First-principles data

compound, symmetry, system, theory, remark, highest zone-center phonon [cm⁻¹]
CdZnTe₂, "P3m1, No. 156", +1.5% isotropic strain within the (0001) plane, DFT (PBEsol), without LO-TO splitting, 173